## Sr2BrClI2 (Cm)
DD-RSH-CAM results
computed bandgap energy: 6.55 eV

## Ni3Cu2Pt (C2/m)
DFT-r2SCAN results
cell volume per atom: 11.7 Å³ per atom

## PtAu (R-3m)
DFT-PBEsol results
basal-plane ρλ: 7.385 10⁻¹⁶ Ω m²
ρλ product along [001]: 11.65 10⁻¹⁶ Ω m²

## NbZrTa2Ge2 (I4mm)
PET-MAD-S 1.6 (machine-learned potential) results
modulus of rigidity (Hill average): 41.74 GPa
VRH Young's modulus: 114.6 GPa
elastic modulus C11: 177.0 GPa
elastic modulus C12: 173.5 GPa
elastic modulus C13: 80.86 GPa
elastic modulus C33: 324.9 GPa